Simulation summary

Task: estimate the PET-MAD-S 1.6 (machine-learned potential) result for Ga2GeS in I-42d.
Answer: GH 31.08 GPa, modulus of elasticity (Hill average) 79.90 GPa, elastic constant C11 86.70 GPa, elastic constant C12 52.23 GPa, elastic constant C13 45.72 GPa and elastic constant C33 97.34 GPa

Q: What does PBEsol give for the rubidium scandium manganese chloride RbScMnCl6 in P312?
A: The GH is 7.25 GPa, the modulus of elasticity (Hill average) is 19.12 GPa, the elastic constant C11 is 36.18 GPa, the elastic constant C12 is 16.35 GPa, the elastic constant C13 is 12.08 GPa and the elastic constant C33 is 17.60 GPa.